crystal & symmetry & theory & remark & result \\
\hline
trigonal UCu3LiO8 & P3m1 & DFT-r2SCAN & - & largest atomic magnetic moment 0.97 μ_B; magnetisation μ0M 0.00 T; Fermi-level spin polarization magnitude 0.0 %; energy gain of the FM state over the most stable alternative spin configuration -11 meV per magnetic atom \\
CrTcSbO6 & P42nm & r2SCAN+U & - & largest atomic magnetic moment 2.39 μ_B; magnetisation μ0M 0.00 T; energy gain of the FM state over the most stable alternative spin configuration -47.4 meV per magnetic atom \\
hexagonal Sn4Mn6HfAs2 & P6/mmm & DFT-r2SCAN & - & largest atomic magnetic moment 3.63 μ_B; magnetisation μ0M 0.00 T; Fermi-level spin polarization magnitude 0.0 %; energy gain of the FM state over the most stable alternative spin configuration -44 meV per magnetic atom \\
cubic PdMnAs & F-43m & r2SCAN+rVV10 & - & largest atomic magnetic moment 4.07 μ_B; magnetisation μ0M 0.93 T; Fermi-level spin polarization magnitude 50 %; energy gain of the FM state over the most stable alternative spin configuration 117 meV per magnetic atom \\
orthorhombic CrAl2GaO6 & Cmc2_1 & r2SCAN+U & - & largest atomic magnetic moment 2.40 μ_B; magnetisation μ0M 0.00 T; energy gain of the FM state over the most stable alternative spin configuration -15 meV per magnetic atom \\
IrTcCl6 & P-31m & r2SCAN+rVV10 & - & largest atomic magnetic moment 1.35 μ_B; magnetisation μ0M 0.00 T; energy gain of the FM state over the most stable alternative spin configuration -37 meV per magnetic atom \\
triclinic Cs2(O2)(OH)·H2O & P1 & DFT-r2SCAN & the magnetic order is undecided & largest atomic magnetic moment 0.32 μ_B; magnetisation μ0M 0.08 T; energy gain of the FM state over the most stable alternative spin configuration 0.0 meV per magnetic atom \\
monoclinic OsMn2Li3O6 & C2/m & DFT-r2SCAN & the magnetic order is undecided & largest atomic magnetic moment 3.98 μ_B; magnetisation μ0M 0.71 T; Fermi-level spin polarization magnitude 100 %; energy gain of the FM state over the most stable alternative spin configuration -145 meV per magnetic atom \\